Q: What does DFT-HSE06 give for Mg substituting for Hf in monoclinic hafnium oxide (overall spin moment 1 μB when the defect charge is +1, 0 μB when it is 0) (remark: the same atoms are lower as another defect)?
A: The ΔQ in the one-dimensional configuration coordinate diagram (+1/0) is 2.75 amu^½ Å and the largest shift in atomic position between the relaxed +1 and 0 charge states is 0.19 Å.

Q: What does DFT-HSE06 give for a monovacancy in silicon (overall spin moment 1 μB when the defect charge is -1, 0 μB when it is -2) (remark: the spin is unsure)?
A: The ΔQ in the one-dimensional configuration coordinate diagram (-1/-2) is 6.39 amu^½ Å and the largest shift in atomic position between the relaxed -1 and -2 charge states is 0.82 Å.

Q: What does DFT-r2SCAN give for Zn substituting for Si in alpha-quartz silica (P3₂21, no. 154) (spin magnetic moments of 1 and 0 μB in charge states +1 and 0, respectively, metastable in charge state +1) (remark: it has rearranged away from the named sites; the same atoms are lower as another defect; the spin is unsure)?
A: The ΔQ in the one-dimensional configuration coordinate diagram (+1/0) is 6.47 amu^½ Å and the largest shift in atomic position between the relaxed +1 and 0 charge states is 0.71 Å.

Q: What does DFT-r2SCAN give for Os on Si's site in β-Si3N4 (P63/m) (net spin 2 μB at charge -4 and 1 μB at charge -5, in a metastable form at charge -4) (remark: one charge is never the lowest (negative U); an unsure charge correction)?
A: The ΔQ in the one-dimensional configuration coordinate diagram (-4/-5) is 1.50 amu^½ Å and the largest shift in atomic position between the relaxed -4 and -5 charge states is 0.09 Å.